First-principles data

DFT (PBE) run on AlBi2O6Ru (R3), on the lattice of Bi2RuFeO6 finished: net magnetization = 0.10 Bohr magnetons per atom
PBE+U run on Ge2O9RbV3 (P63/mmc) finished: net magnetization = 0.40 Bohr magnetons per atom
DFT (PBEsol) run on Al2Co2CuIr (P-4m2) finished: net magnetization = 0.55 Bohr magnetons per atom
r2SCAN meta-GGA run on BaO18Sr2V6 (C222) finished: net magnetization = 0.00 Bohr magnetons per atom
PBE+U run on SrEu2BiSb4 (I4/mcm) finished: net magnetization = 1.79 Bohr magnetons per atom
PBE0 run on Cu2FeS4Sn (Fmm2) finished: net magnetization = 0.00 Bohr magnetons per atom
r2SCAN+rVV10 run on Cu5Mn (P2/m), +2.25% uniaxial strain along [001] finished: net magnetization = 0.68 Bohr magnetons per atom
DFT (PBE) run on MnO2 (I41/amd) (remark: not the ground state) finished: net magnetization = 1.00 Bohr magnetons per atom
DFT (PBEsol) run on AgCoInSb (Pmn21) finished: net magnetization = 0.13 Bohr magnetons per atom
DFT (PBEsol) run on CoFe2Ni (P2/m) finished: net magnetization = 1.77 Bohr magnetons per atom
r2SCAN meta-GGA run on InSe4V (P21/c), spins ferromagnetic finished: net magnetization = 0.32 Bohr magnetons per atom
DFT (PBE) run on N5Nb2Ru3 (R-3m), on the lattice of Ti3Nb2N5 (remark: doubtful) finished: net magnetization = 0.17 Bohr magnetons per atom
DFT (PBE) run on C3GaMn2Ti2 (P63/mmc) finished: net magnetization = 0.42 Bohr magnetons per atom
DFT (PBEsol) run on Ni (Fm-3m) finished: net magnetization = 0.60 Bohr magnetons per atom [experiment: saturation moment per atom 0.6 μB (fcc)]
DFT-LDA run on CFe3Zn (Pm-3m) finished: net magnetization = 0.82 Bohr magnetons per atom
DFT-LDA run on CoNi3SiV3 (Pm) finished: net magnetization = 0.15 Bohr magnetons per atom